DFT results

We ran DFT-LDA on a sheet of Nb2MoWSe8 (remark: doubtful: it includes the strain energy of another functional's geometry) and found that its energy of mixing from NbWSe4 and NbMoSe4 as such sheets is -1.683 meV/atom.